Computed values

With PBEsol + Boltzmann transport with a constant mean free path, we obtain for Cu2HfP2 (P-3m1, trigonal) (DFT-r2SCAN optimised crystal structure) (remark: the same calculation in r2SCAN missed its lab check; the mean Hall coefficient's sign depends on the scattering that is assumed) an ordinary low-field Hall coefficient R_H for B ∥ a at 295 K (negative for electrons) of -8.02 ×10⁻¹⁰ m³/C, an initial slope dρ_H/dB of the ordinary Hall resistivity at 295 K for B ∥ c (negative if electron-like) of 13.4 ×10⁻¹⁰ m³/C and an ordinary ⟨R_H⟩ (295 K, B → 0, orientation average) of -0.864 ×10⁻¹⁰ m³/C.

Calculations on the reaction O-[C5H13O2Si]* + Hf(NMe2)4 → O-Hf(NMe2)3* + [C5H13O2Si]NMe2 (Hf(NMe2)4 = tetrakis(dimethylamido)hafnium) at a full inhibitor layer of trimethoxy(propyl)silane (bound by Si(nPr)(OMe)3 + H* → SiC5H13O2* + CH4O; 1.8 per nm²) on TiN(111), with a full layer of O in the places of the next N, and H on one O in three (1.62 nm² cell) with optB88-vdW//r2SCAN+rVV10 (remark: not checked against measurements; from a constrained structure, not a true saddle; other bonds change too) yield a TS energy relative to separated reactants of 3.41 eV and an E_a from the adsorbed state of 4.63 eV.

Calculations on monoclinic (P21/c) HfO2 with Ce on 12.5% of the cation sites, with the dopants filling adjacent cation planes in turn, normal to the polar phase's c axis (stress-free, Hf28Ce4O64 cell) with DFT-LDA yield a shortest lattice parameter of the pseudocubic cell of 5.101 angstrom, a b_pc (a_pc ≤ b_pc ≤ c_pc) of 5.195 angstrom and a largest pseudocubic lattice parameter of 5.256 angstrom.

Calculations on a surface O atom (bonded to Si, and to Al of the adsorbate; 0.3 Å below the adsorbate-free surface's top heavy atom) beside the adsorbed product of the step O-AlEt2* + NH3 → O-AlEt(NH2)* + C2H6 (earlier: AlEt3 monomer binds at O-H and loses Et as C2H6) on α-cristobalite SiO2(101) surface with 4.9 single silanol groups per nm² (adsorbed at a surface density of 0.61 × 10¹⁴ per cm²) with r2SCAN on r2SCAN+rVV10 geometries (remark: the product may have lower forms) yield an atoms-in-molecules (AIM) charge on O in the ground state of -1.63 e and an atoms-in-molecules (AIM) charge on O with the core vacancy present and its charge counted of -0.89 e.

With DFT (PBEsol), we obtain for the band of the symmetric Si-Cl stretch of Cl bonded to Si (mixed with the Si-Si stretch of SiH bonded to two Cl and Si; one mode per cell) at the reacting site after the step SiHCl3(g) → SiHCl2* + Cl* (at two bonded surface atoms (bare Si and bare Si)) on otherwise H-covered Si(110) (1.3 nm² cell) (remark: the product may have lower forms) an average length of the stretching bonds of 2.061 angstrom.

With PBEsol on r2SCAN+rVV10 geometries, we obtain for a free-standing (001) slab of monoclinic (P21/c) HfO2 with 2 cation layers (H2O uptake: 2 per 26 Å² per face) (remark: not checked against measurements) an energy measured from the monoclinic (P21/c) bulk and a reservoir of free H2O at 0 K of -116.4 meV per cation.

With r2SCAN on r2SCAN+rVV10 geometries, we obtain for a C atom (bonded to H, 2 C and Pt, and to Zn of the surface) of intact adsorbed Pt(MeCp)Me3 on pristine surface of amorphous InGaZnO4 (adsorbed at a surface density of 0.86 × 10¹⁴ per cm²) (remark: one small patch, and a learned potential made the glass) an atoms-in-molecules (AIM) charge on C in the ground state of -0.28 e, an atoms-in-molecules (AIM) charge on C with the core vacancy present and its charge counted of -1.28 e and an increase in the adsorbate's Bader electron population with the core hole (an overestimate of the charge transfer) of 0.16.

With r2SCAN+rVV10, we obtain for an O atom (in CHO2; bonded to C, and to 2 Mo of the surface) of reacted HCOOH (split into CHO2 (on Mo) and H (on O)) on O-covered Mo(110) (0.50 ML, threefold sites, 2×1) (adsorbed at a surface density of 0.89 × 10¹⁴ per cm²) (remark: other products may be lower) a d_O-C of 1.27 angstrom, a min. O-Mo bond length (to surface) of 2.18 angstrom, a maximum O–Mo bond distance to the substrate of 2.47 angstrom and a height along the surface normal, measured from the adsorbate-free slab's topmost heavy atom of 0.8 angstrom.

With PW6B95-D3(BJ)//ωB97X-D3(BJ), we obtain for Ni(PF3)3 + H2 → NiH2(PF3)3 (gas phase, oxidative addition) (remark: the same calculation in ωB97M-V missed its lab check on transition metals' reaction enthalpies; a species has a lower, rearranged form) an enthalpy of reaction at 298 K of 17.3 kJ/mol.

Calculations on Rh3La4 (I-43d, cubic) (DFT-r2SCAN optimised crystal structure) with DFT (PBEsol) yield a ballistic conductance per unit area across the (001) plane of 0.301 ×10¹⁵ S/m², a ballistic conductance per unit area across the (110) plane of 0.304 ×10¹⁵ S/m² and a ballistic conductance per unit area across the (111) plane of 0.298 ×10¹⁵ S/m².

Calculations on a coherent epitaxial Fe film on Pd(111) with r2SCAN+rVV10 (remark: this method missed its lab check on wetting; the slab's magnetism may be an artefact) yield an energy change per atom on transferring metal from its unstrained bulk to monolayer 1 (negative when it wets) of 0.22 eV, an energy change per atom on transferring metal from its unstrained bulk to monolayer 2 of 0.08 eV, an energy change per atom on transferring metal from its unstrained bulk to monolayer 3 of 0.13 eV, a difference in surface energy between the 1 ML-covered and clean substrate, film atoms referenced to the bulk metal of 0.55 J/m2, an adsorption energy per atom of the first monolayer, free-atom reference (positive = exothermic) of 4.66 eV and an energy cost per atom of placing the first monolayer in the second layer, with the substrate's top layer above it of -0.72 eV.

Calculations on Ru on W's site in WO3 (P21/c) with DD-RSH-CAM (remark: less sure for a partly filled d or f shell; a charge may not be stable; a lower state may be missing) yield a trap level E_t − E_v (4-/3-) of 3.64 eV and a trap depth E_c − E_t (4-/3-) of 0.25 eV.

Calculations on one Y atom on free-standing monolayer 1H-MoS2 with two neighbouring S vacancies in the upper face with r2SCAN+rVV10 (remark: this method missed its lab check; a site away from the opening is lower) yield an E_bind at the most favourable binding site, free-atom reference, positive when bound of 6.13 eV, a lowest-energy-site energy with respect to bulk yttrium of -1.79 eV and an energy at the most stable site relative to an adatom on the pristine sheet of -3.49 eV.

Calculations on the reaction AsH3(g) → AsH2* + H* (dissociative adsorption) at the two atoms of one dimer (bare Ge and bare Ge) on clean Si(001)-2×1 terminated by a monolayer of Ge (2.36 nm² supercell) with HSE06-D3(BJ)//r2SCAN+rVV10 (remark: not checked against measurements) yield an adsorption energy of the reactant before it reacts (negative values mean binding) of -1.03 eV and an energy of the product relative to the separated reactants of -1.90 eV.

With DFT (PBEsol), we obtain for NiAs-type scandium monotelluride (remark: without dispersion, so weakly bound layers or chains may lie too far apart) a length of lattice vector a of 4.039 angstrom and a c of 6.951 angstrom. Experimentally, ScTe (P63/mmc) has a = 4.122, c = 6.735 Å (NiAs type).

With r2SCAN+rVV10, we obtain for a freestanding ZrO2 membrane with (111) faces and 5 cation layers, derived from the polar oIII polymorph (Pca2_1) (polar axis: c, adsorbed HF: 4 per face, cell area: 46 Å²) (remark: not checked against measurements; includes the effect of the field from its faces' net charge) a surface excess energy per unit area relative to the parent crystal and gaseous HF at 0 K, averaged over both sides of -0.826 J/m2, an energy measured from the monoclinic (P21/c) bulk and a reservoir of free HF at 0 K of -201.1 meV per cation and a ΔE per adsorbed HF with respect to the clean film (negative when adsorption is favored) of -1.724 eV.

With transition-state theory on rev-vdW-DF2//r2SCAN+rVV10, we obtain for MoCl5 adsorbed on a full inhibitor layer of ethanol (bound by EtOH + OH* → C2H5O* + H2O; 4.1 per nm²), less one molecule per cell, on a-TiO2 with a surface OH coverage of 4.1 per nm² (1.46 nm² periodic slab, gas held at 10 Pa) (remark: not checked against measurements; one patch of a glass that a learned potential made; with estimated vibrations) a base-10 logarithm of the equilibrium fractional coverage of the intact adsorbate at 400 °C, without reactions of -5.4.

Calculations on the reaction Al(CH3CH(CH3)O)(N(CH3)2)2* → Al(N(CH3)2)2* + CH3CH(CH3)O* on Al-terminated Al3Ti(110) with r2SCAN+rVV10//rev-vdW-DF2 (remark: this method puts whole depositions too far uphill) yield a surface reaction energy ΔE, each adsorbate in its own cell of 0.05 eV.

With PBEsol + defect scattering theory, we obtain for a Cl atom occupying a Ni lattice site (ClNi) in dinickel silicide (Pnma, orthorhombic) (Ni site, Wyckoff 4c, nearest neighbor Si, d_NN = 2.32 Å) (remark: not checked against measurements) a direction-averaged residual resistivity per atomic percent in the dilute limit of 34.4 μΩ cm per at.%.

With B2GP-PLYP-D3(BJ)//ωB97X-D3(BJ), we obtain for the gas-phase dissociative electron attachment e⁻ + AlH2(SMe) → AlH(SMe)⁻ + H (remark: not checked against measurements) a thermochemical threshold at 0 K of 2.07 eV.

Calculations on Ni2CaSi (P6_3/mmc, hexagonal) (DFT-r2SCAN optimised crystal structure) with r2SCAN + Boltzmann transport with a constant mean free path (remark: this method missed its lab check; the bands' parts of the mean Hall coefficient nearly cancel, so unequal scattering could change even its sign; so anisotropic that a polycrystal's value can lie far from the mean) yield an apparent Hall density at T = 295 K based on the magnitude of the average R_H of 8.48 ×10²² cm⁻³ and a Hall mobility per nm of mean free path at 295 K of 0.738 cm2/V·s.

Calculations on a Ta interstitial (Ta_{i}) in A-type lanthana with DFT (r2SCAN) yield a d_NN(Ta–O) at q = +5 of 1.98 angstrom, a d_NN(Ta–O) at q = +3 of 2.18 angstrom and a d_NN(Ta–O) at q = +1 of 2.24 angstrom.

Calculations on NiI⁻ formation through loss of neutral NH2 in DEA to gaseous NiI(NH2) with PBE0-D3(BJ)//ωB97X-D3(BJ) (remark: not checked against measurements; a ground state's spin is unsure) yield a thermochemical threshold at 0 K of 1.46 eV.

With DFT (r2SCAN), we obtain for interstitial O in Ni5Al3 (Cmmm) (with the a axis shorter than b) (remark: not checked against measurements) a formation energy above that of the most favorable O site, at the Ni-rich extreme where the formation energy of a native defect falls to zero of 0.43 eV, a formation energy above that of the most favorable O site, at the Al-rich extreme where the formation energy of a native defect falls to zero of 0.76 eV and a formation energy relative to the most stable O site, at the midpoint of the chemical potential range of 0.60 eV.

Calculations on the gas-phase reaction Hf(N(CH3)2)4 + cyclo[NHSiH2NHSiH2] → Hf(NHSiH2NHSiH2N(CH3)2)(N(CH3)2)3 (second reactant: a molecular model of a silazane ring of two Si; surface modeled: silicon nitride) with r2SCAN-D4//ωB97X-D3(BJ) (remark: not checked against measurements; a structure keeps a stray imaginary mode) yield a relative enthalpy ΔH of the singlet TS in step 2 of 2 at 298 K (separated reactants as zero) of -71.8 kJ/mol.

Calculations on a Sb atom occupying a Si lattice site (SbSi) in alpha-molybdenum disilicide with RPBE (remark: not checked against measurements) yield a lowest eigenvalue of the elastic dipole tensor (positive for lattice expansion) of 11.3 eV, a middle principal value of the elastic dipole tensor P_ij (positive = expands the crystal) of 12.8 eV and a largest principal value of the elastic dipole tensor (positive for lattice expansion) of 12.8 eV.

Calculations on the gas-phase dissociative ionization e⁻ + Mo(cod)(CO)4 → Mo(cod)(CO)3⁺ + CO + 2 e⁻ (cod: 1,5-cyclooctadiene) with r2SCAN-D4//ωB97X-D3(BJ) (remark: not checked against measurements) yield a thermochemical threshold at 0 K of 8.67 eV.

With scalar-relativistic Hartree-Fock, we obtain for a single gas-phase pair of neutral Sr and Ag atoms (lowest electronic state found, relative to the separated-atom limit) (remark: not checked against measurements) a potential energy of interaction with the atoms 0.3 Å apart of 10638.3 eV, a potential energy of interaction with the atoms 0.35 Å apart of 7253.5 eV, a potential energy of interaction with the atoms 0.4 Å apart of 5131.4 eV, a potential energy of interaction with the atoms 0.45 Å apart of 3607.8 eV, a potential energy of interaction with the atoms 0.5 Å apart of 2613.3 eV and a potential energy of interaction with the atoms 0.6 Å apart of 1487.1 eV.

Calculations on SiH3N(CH3)2 + Al(C2H5)3 → SiH2(CH2CH3)(N(CH3)2) + AlH(C2H5)2 (ligand exchange, gas phase) with ωB97M-V//ωB97X-D3(BJ) yield an Eckart tunnelling correction κ for the highest-energy TS at 100 °C of 1, an Eckart tunnelling correction κ for the highest-energy TS at 200 °C of 1, an Eckart tunnelling correction κ for the highest-energy TS at 300 °C of 1 and an Eckart tunnelling correction κ for the highest-energy TS at 400 °C of 1.

Calculations on an O atom (neighbours Ga at 1.84 Å (which has 4 O), Zn at 2.03 Å (4 O), In at 2.22 Å (5 O), Zn at 2.25 Å (4 O); 3.79 Å from the defect) at an O vacancy holding one H (charge -1; as H on metal; the missing O was bonded to 2 In and 2 Zn; nearest metals Zn at 1.6 Å, In at 1.9 Å, Zn at 2.3 Å, In at 2.8 Å and Zn at 3.5 Å) in non-crystalline In–Ga–Zn oxide with [In]:[Ga]:[Zn] = 1:1:2 with r2SCAN ΔSCF (remark: not checked against measurements; a learned potential made the glass; metals trap two of the electrons, and in HSE06 such forms are almost never as stable as charge +1; without the cell's charged background, about 0.2 eV higher per unit of positive charge) yield a ΔE_B(O 1s) with respect to the pristine-film O average of 0.36 eV.

Calculations on the reaction Ir(acac)* → Ir(CH3C(O)CC(CH3)O)* + H* on Ir(111) (acac: acetylacetonate) with rev-vdW-DF2 (remark: this method missed its lab check) yield an E_a from the adsorbed reactant of 0.90 eV.

With DFT (r2SCAN), we obtain for the Si adatom on Si-terminated I4/mmm Pt2Si(110) (ideal cut, lowest-energy termination) (remark: this method missed its lab check on pure metals' adatoms) an E_m∥, migration barrier in the [-110] direction of 0.12 eV, an E_a of diffusion ∥ [-110], formation energy included, stoichiometric crystal at 300 °C of 1.84 eV, an E_m (⊥ [-110]) of 0.25 eV and an E_f + E_m, diffusion ⊥ [-110], stoichiometric, 300 °C of 1.96 eV.